Simulation summary

[r2SCAN] Zn2Au8Hf (space group C2/m): number of electrons in occupied 5d states per Hf atom = 3.2, normalized first moment of the occupied Hf 5d projected density of states about EF = -3.64 eV, number of electrons in occupied 5d states per Au atom = 9.7, normalized first moment of the occupied Au 5d projected density of states about EF = -5.07 eV, number of electrons in occupied 3d states per Zn atom = 10, normalized first moment of the occupied Zn 3d projected density of states about EF = -7.87 eV
[r2SCAN] GaSrPO (space group P63mc): number of electrons in occupied 4s states per Ga atom = 0.9, VBM-referenced center of mass of the occupied Ga 4s partial DOS = -6.61 eV, number of electrons in occupied 4p states per Ga atom = 1.6, VBM-referenced center of mass of the occupied Ga 4p partial DOS = -4.34 eV, number of electrons in occupied 3p states per P atom = 4.1, VBM-referenced center of mass of the occupied P 3p partial DOS = -1.89 eV
[r2SCAN] GaCaIO6 (space group P-31c): number of electrons in occupied 4s states per Ga atom = 0.5, VBM-referenced center of mass of the occupied Ga 4s partial DOS = -5.58 eV, number of electrons in occupied 4p states per Ga atom = 0.7, VBM-referenced center of mass of the occupied Ga 4p partial DOS = -3.61 eV, number of electrons in occupied 5p states per I atom = 1.4, VBM-referenced center of mass of the occupied I 5p partial DOS = -5.70 eV
[r2SCAN] InAu6Mn2 (space group C2/m): number of electrons in occupied 3d states per Mn atom = 5.5, normalized first moment of the occupied Mn 3d projected density of states about EF = -3.34 eV, number of electrons in occupied 5d states per Au atom = 9.7, normalized first moment of the occupied Au 5d projected density of states about EF = -4.75 eV, number of electrons in occupied 5s states per In atom = 1.3, normalized first moment of the occupied In 5s projected density of states about EF = -6.32 eV
[r2SCAN+rVV10] InSnSb (space group Cm): number of electrons in occupied 5s states per In atom = 1.3, normalized first moment of the occupied In 5s projected density of states about EF = -5.00 eV, number of electrons in occupied 5p states per In atom = 1.8, number of electrons in occupied 5s states per Sn atom = 1.5, normalized first moment of the occupied Sn 5s projected density of states about EF = -6.86 eV, number of electrons in occupied 5p states per Sn atom = 2.4
[r2SCAN+rVV10] KPrGeSe4 (space group P21): number of electrons in occupied 4p states per Se atom = 4.6, VBM-referenced center of mass of the occupied Se 4p partial DOS = -1.80 eV
[r2SCAN] Ga2SiF6 (space group Fm-3m): number of electrons in occupied 2p states per F atom = 5.6, VBM-referenced center of mass of the occupied F 2p partial DOS = -3.61 eV
[r2SCAN] Nb4Mn2Si5 (space group Ibam): number of electrons in occupied 4d states per Nb atom = 4.5, normalized first moment of the occupied Nb 4d projected density of states about EF = -2.76 eV, number of electrons in occupied 3d states per Mn atom = 5.9, normalized first moment of the occupied Mn 3d projected density of states about EF = -2.51 eV, number of electrons in occupied 3p states per Si atom = 2.8, normalized first moment of the occupied Si 3p projected density of states about EF = -3.99 eV
[r2SCAN] Rh2AsO6 (space group Pnnm): number of electrons in occupied 2p states per O atom = 4.8, normalized first moment of the occupied O 2p projected density of states about EF = -4.73 eV
[r2SCAN] NbAcCa2O6 (space group Pc): number of electrons in occupied 6d states per Ac atom = 1.1, VBM-referenced center of mass of the occupied Ac 6d partial DOS = -2.18 eV, number of electrons in occupied 5f states per Ac atom = 0.4, VBM-referenced center of mass of the occupied Ac 5f partial DOS = -1.57 eV, number of electrons in occupied 4d states per Nb atom = 2.5, VBM-referenced center of mass of the occupied Nb 4d partial DOS = -3.14 eV
[r2SCAN+U] Cu4BrCl5 (space group Pmmn): number of electrons in occupied 3d states per Cu atom = 9.6, VBM-referenced center of mass of the occupied Cu 3d partial DOS = -2.89 eV, number of electrons in occupied 4p states per Br atom = 5.5, VBM-referenced center of mass of the occupied Br 4p partial DOS = -2.73 eV, number of electrons in occupied 3p states per Cl atom = 5.5, VBM-referenced center of mass of the occupied Cl 3p partial DOS = -3.57 eV
[r2SCAN] ZrIr3 (space group P63/mmc): number of electrons in occupied 4d states per Zr atom = 3.0, normalized first moment of the occupied Zr 4d projected density of states about EF = -3.01 eV, number of electrons in occupied 5d states per Ir atom = 7.9, normalized first moment of the occupied Ir 5d projected density of states about EF = -3.05 eV